Calculated properties

Q: What does PBEsol give for the band of the umbrella of CH3 bonded to Si (3 modes per cell) at the reacting site before the step O-SiMe3* + ZnEt2 → O-ZnEt* + SiMe3Et (earlier: SiMe3(NMe2) binds at O-H and loses NMe2 as HNMe2) on low-cristobalite SiO2(101) (single-silanol coverage: 4.9 nm⁻²) (cell covering 1.6 square nanometres) (remark: not checked against measurements; rough, from few k-points)?
A: The integrated IR absorption intensity per cell, summed over both in-plane polarisations is 99 km/mol.

Task: estimate the PBEsol result for the band of the rock of CH3 bonded to Si (the 3rd highest in wavenumber of 3 such; one mode per cell) at the reacting site after the step N-H* + SiMe3(NMe2) → N-SiMe3* + HNMe2 on Si(100)-(2×1), with one NH2 and one H on each dimer, and every NH2 on the same side of the row (1.2 nm² cell) (remark: not checked against measurements; the product may have lower forms; rough, from few k-points).
Answer: integrated IR absorption intensity per cell, summed over both in-plane polarisations 1.5 km/mol